DFT results

Task: estimate the r²SCAN+U result for B₂MoO₆ [C2, #5].
Answer: magnetic moment per atom 0.0 Bohr magnetons per atom

Q: What does PBEsol give for AgBa₄Cu₅ [Amm2, #38]?
A: The magnetic moment per atom is 0.0 Bohr magnetons per atom.

Task: estimate the r2SCAN result for BFe₄Ga₂ [I4/mcm, #140].
Answer: magnetic moment per atom 1.4 Bohr magnetons per atom

Task: estimate the r2SCAN result for Ge₃NiY₂ [Fddd, #70].
Answer: magnetic moment per atom 0.0 Bohr magnetons per atom

Task: estimate the HSE06 result for La3Ga5SnO14 [P321].
Answer: magnetic moment per atom 0.0 Bohr magnetons per atom

Task: estimate the r²SCAN+rVV10 result for CsLuTe₄Zn₂ [P3̄m1, #164].
Answer: magnetic moment per atom 0.0 Bohr magnetons per atom

Task: estimate the r²SCAN+rVV10 result for Ba₂BiMgO₆ [Fm3̄m, #225].
Answer: magnetic moment per atom 0.1 Bohr magnetons per atom

Q: What does r2SCAN give for barium superoxide (Ba(O₂)₂) [I4₁/amd, #141] (remark: the magnetic order is undecided)?
A: The magnetic moment per atom is 0.4 Bohr magnetons per atom.